ScGaB2N4 (P-42m) by SCAN → hole conductivity effective mass (directional harmonic mean) 1.232 m_0
CaLa₂Se₄ (I4̄2d, tetragonal), at the lattice parameters of CaLa₂S₄ by r2SCAN → hole conductivity effective mass (directional harmonic mean) 0.650 m_0
Li₂NbO₆Ta (R3, rhombohedral), +4.5% [11̄00] uniaxial strain by PBEsol (remark: doubtful) → hole conductivity effective mass (directional harmonic mean) 1.984 m_0
SnGeSi2O8 (Cmm2) by PBE → hole conductivity effective mass (directional harmonic mean) 1.513 m_0